Computed values

a-InGaZnO₄ at a low density of 4.75 g/cm³, In atom (bonded to 4 O and 1 H; to 5 O without the defect; 2.23 Å from the defect) at an O vacancy holding one H (charge -1; as H on metal; the missing O was bonded to 2 In and 1 Ga; nearest metals Ga at 1.8 Å, In at 2.2 Å, Zn at 2.7 Å, Ga at 3.0 Å and In at 3.2 Å)
functional: r²SCAN
remark: such values missed their lab check, which had only other elements; a learned potential made the glass; it may ionize in a larger cell; metals trap two of the electrons, and in HSE06 such forms are almost never as stable as charge +1
C_Q(¹¹⁵In): 248 MHz
EFG asymmetry parameter η: 0.88